DFT results

With MACE-MPA-0 (machine-learned potential), we obtain for GeSb$_{2}$Te$_{4}$ (I-4m2) a volume of 32 Å³ per atom. Calculations on PdSe (P4$_{2}$/m) with r²SCAN (remark: doubtful: it includes the strain energy of another functional's geometry) yield an energy of formation of -0.4 eV per atom. Calculations on CdP4 (P21/c) (+2.25% uniaxial strain along [001], other dimensions held) with SevenNet-0 (machine-learned potential) yield an energy relative to the unstrained cell of 2.099 meV/atom and a uniaxial stress, positive in tension of 1.408 GPa. Calculations on HfTa$_{2}$ZrSi$_{4}$ (Pmm2) (under biaxial strain of +2% in the (001) plane, other dimensions fixed) with PBEsol yield a density of states within about 0.2 eV of the Fermi level of 0.454 states/eV per atom. Calculations on SnSiO$_{4}$ (Pnc2) with PBEsol (remark: doubtful: it includes the strain energy of another functional's geometry) yield an energy of formation of -2.1 eV per atom. Calculations on W$_{3}$MoIr$_{2}$Cu$_{2}$ (Pm) ((010) plane strained biaxially by +1.5%) with SevenNet-l3i5 (machine-learned potential) yield an energy relative to the unstrained cell of 8.221 meV/atom and a mean in-plane stress, positive in tension of 5.734 GPa. Calculations on Ti$_{2}$IrPtSi$_{4}$ (Pm) (under biaxial strain of +3% in the (100) plane, other dimensions fixed) with SCAN yield a theoretical band gap of 0.0 eV. With LAK, we obtain for Ti2TaNbN4 (R3m) a density of states within about 0.2 eV of the Fermi level of 0.422 states/eV per atom. Calculations on Sr$_{2}$ZrTiO$_{6}$ (P4/mcc) ((001) plane strained biaxially by +1%) with PBEsol yield a lattice constant a of 5.662 Å, a lattice constant c of 8.097 Å, a density of 5.251 g/cm³, a mean distance to the nearest neighbour of 2.114 Å, a shortest distance from Sr to its first shell of neighbours of 2.617 Å and a longest distance from Sr to its first shell of neighbours of 3.099 Å. With CHGNet 0.3.0+D3(BJ) (machine-learned potential), we obtain for BPS$_{4}$ (I222) (under biaxial strain of +3.6% in the (001) plane, other dimensions fixed) (remark: doubtful: it relaxed to a cell whose proportions differ from the given one's by over 8%) a lowest optical phonon at the zone centre (negative if imaginary) of 38.05 cm⁻¹. Calculations on PbAs$_{2}$S$_{4}$ (Pnma) with PBE yield a longest distance from S to its first shell of neighbours of 2.522 Å. With LDA, we obtain for CdZnS$_{2}$ (P3m1) ((0001) plane strained biaxially by -3%) a theoretical smallest direct gap of 1.079 eV.